{"formula": "TaIrRhZn", "sg": "Imm2, #44", "xc": "DFT (r2SCAN)", "V/N [Å^3/atom]": 14.7}
{"formula": "Rb2MgGeTe4", "sg": "I-42m, #121", "xc": "DFT (r2SCAN)", "calculated band-gap energy [eV]": 1.18}
{"formula": "Y3InN", "sg": "Pm-3m", "xc": "DFT (r2SCAN)", "theoretical density [g/cm3]": 5.902, "nearest-neighbor distance averaged over all atoms [Å]": 2.604, "a [Å]": 4.810, "mean Y-site bond distance (CN = 2) [Å]": 2.405}
{"formula": "PbFCl-type LaSF", "xc": "PET-OMAD-S (machine-learned potential)", "arithmetic mean of the Voigt and Reuss shear moduli [GPa]": 34.91, "Hill-averaged Young's modulus [GPa]": 91.73, "single-crystal elastic constant C11 [GPa]": 126.1, "single-crystal elastic constant C12 [GPa]": 67.78, "single-crystal elastic constant C13 [GPa]": 52.19, "single-crystal elastic constant C33 [GPa]": 142.5}
{"formula": "Cs3K2AuSb2", "sg": "R-3m, #166", "case": "-1.2% biaxial strain in the (0001) plane", "xc": "DFT (PBEsol)", "E_strained − E_unstrained [meV atom⁻¹]": 1.527, "mean biaxial stress (tension positive) [GPa]": -0.528}
{"formula": "CuAg2C3N3S3", "sg": "Cm, #8", "case": "+3.6% biaxial strain in the (001) plane", "xc": "HSE12s", "V/N [Å^3/atom]": 23.0}
{"formula": "Li2CdI4", "sg": "Cmmm, #65", "xc": "PET-OMAD-S+D3(BJ) (machine-learned potential)", "V/N [Å^3/atom]": 27.5}
{"formula": "SrZnPdGe2", "sg": "I-4m2, #119", "xc": "DFT (PBEsol)", "V/N [Å^3/atom]": 19.3}